formula	symmetry	case	functional	remark	substitution energy [eV]
Ba3Cr2S6	R-3c, rhombohedral	Cs_Ba defect, 1 in 12	DFT (r2SCAN)	not the ground state	3.25
Ga3PAsSb	Pmn21	Be substituting for Ga (next to 1 As, 2 P and 1 Sb), 1 in 12	r2SCAN+D3(BJ)	doubtful: it includes the strain energy of another functional's geometry	0.56
brownmillerite C2A	-	S_O defect (site 3 of 3), 1 in 20	SevenNet-l3i5 (machine-learned potential)	-	3.63
Nb5C4N	R-3m	Se substituting for N, 1 in 4	DFT (r2SCAN)	doubtful: two programs disagree under PBEsol	2.94
Te (tellurium)	P212121, orthorhombic	Bi_Te defect (site 2 of 4), 1 in 32	r2SCAN+D3(BJ)	-	0.33
Cu3Nb2O8	P-1	B substituting for Cu (site 1 of 2), 1 in 6	SevenNet-l3i5 (machine-learned potential)	not the ground state	-3.67
rhombohedral diantimony tritelluride	R-3m, rhombohedral	Bi_Sb defect, 1 in 14	DFT (LDA)	doubtful: it includes the strain energy of another functional's geometry	-0.21
ordered Ge2.5Si1.5C3	Cm, monoclinic	Al_Si defect (site 3 of 3), 1 in 9	hybrid DFT (HSE06)	doubtful: it includes the strain energy of another functional's geometry	0.16